Q: What does r2SCAN+D3(BJ) give for PdAu4Ag4 (I4/mmm)?
A: The volume is 17 Å³/atom.